bilayer of GaSe-type In2SSe (S-In-In-Se from the bottom) on GaSe-type In2SSe (Se-In-In-S from the bottom) midway between AbbA BccB and AbbA CaaC stacking, anion positions in capital letters, lowest atomic plane first | optB86b-vdW (remark: not checked against measurements; sensitive to the choice of valence shells) | total energy relative to the AbbA BccB-stacked bilayer 23.14 meV per unit cell | distance from the top atomic plane of the lower layer to the bottom atomic plane of the upper layer 3.047 Å